DFT results

* amorphous Si3N4 with 4.3 NH2 and 4.3 NH per nm², carrying the product of Ru(dmbd)(CO)3 → Ru(dmbd)(CO)2* + CO, reaction Ru(dmbd)(CO)2* + H2 → RuH(CO)2(dmbd·H)*, 1.16 nm² cell: optB88-vdW//r2SCAN+rVV10 (remark: not checked against measurements; a higher saddle may lie on the way; its edge-sharing tetrahedra may be unusually reactive; one patch of a glass that a learned potential made; the slab has a lower form) Ea from the adsorbed state 1.04 eV, apparent activation energy relative to the separated reactants 0.93 eV
* pristine W(110), reaction ethanedithiol → S* + C2H4* + S* + H* + H* (in which further bonds part too; ethanedithiol = 1,2-ethanedithiol), 1.13 nm² cell: RPBE//r2SCAN+rVV10 (remark: r2SCAN+rVV10 missed its lab check on barriers; other bonds change too; the saddle covers only part of the step; the saddle may be that of another motion) Ea from the adsorbed state 0.31 eV, apparent activation energy relative to the separated reactants -1.06 eV
* H-passivated Si(110) with a single H bonded to every outermost Si atom, reaction B2H6 → B2H5* + H* (opening one of the surface's Si-Si bonds), 1.25 nm² cell: ωB97M-V//r2SCAN+rVV10 (remark: r2SCAN+rVV10 missed its lab check on barriers) Ea from the adsorbed state 3.01 eV, apparent activation energy relative to the separated reactants 2.78 eV
* amorphous HfO2 with 6.7 OH per nm², reaction O-H* + Ru(EtCp)(NC4H4) → O-Ru(NC4H4)* + EtCpH (Ru(EtCp)(NC4H4) = (ethylcyclopentadienyl)(pyrrolyl)ruthenium), 1.19 nm² cell: HSE06-D3(BJ)//r2SCAN+rVV10 (remark: r2SCAN+rVV10 missed its lab check on barriers; one patch of a glass that a learned potential made) Ea from the adsorbed state 2.76 eV, apparent activation energy relative to the separated reactants 0.64 eV
* bare TiN(100) facet, reaction ZnEt2 → ZnEt* + Et* (dissociative adsorption), 1.16 nm² cell: rev-vdW-DF2//r2SCAN+rVV10 (remark: r2SCAN+rVV10 missed its lab check on barriers) activation barrier from the adsorbed state 0.74 eV, TS energy vs. separated reactants -0.18 eV, activation energy of the reverse reaction 0.16 eV, maximum uphill energy along the reaction pathway, from any state to any later one 0.74 eV
* fluorine-passivated Ge(100)-2×1 surface with one fluorine atom on each dimer atom, etch step (*Ge)2GeF2 + HF(g) → (*Ge)GeF3 + *GeH (HF breaking the Ge-Ge back bond; once the site has reacted with 1 F2), 1.28 nm² cell: HSE06-D3(BJ)//r2SCAN+rVV10 (remark: r2SCAN+rVV10 missed its lab check on barriers) energy barrier from the adsorbed reactants to the transition state 1.81 eV, ETS (relative to separated reactants) 1.37 eV, reverse barrier height 1.19 eV
* Si₀.₅Ge₀.₅(100)-(2×1) with its dimer atoms each bearing one F, etch step (*Ge)2(*SiF)GeF + F(g) → (*Ge)2GeF2 + *SiF• (F• breaking the Ge-Si dimer bond, from the Ge side), 1.22 nm² cell: r2SCAN+rVV10 (remark: this method missed its lab check on barriers; a barrierless path may exist; its electronic state is in doubt; one random arrangement of the alloy; semilocal DFT tends to lower or remove radicals' barriers) energy barrier from the start of the reaction path 0.29 eV, ETS relative to the separated reactants -2.83 eV, activation energy of the reverse reaction 0.44 eV
* pristine Mo(110), reaction [C4H9S]* + Mo(C6H6)2 → [C4H9S]Mo(C6H6)* + C6H6 at a full inhibitor layer of butanethiol (bound by BuSH → C4H9S* + ½ H2; 5.9 per nm²), less one molecule per cell,, 1.54 nm² cell: optB88-vdW//r2SCAN+rVV10 (remark: not checked against measurements; from a constrained structure, not a true saddle; its electronic state is in doubt) Ea from the adsorbed state 5.37 eV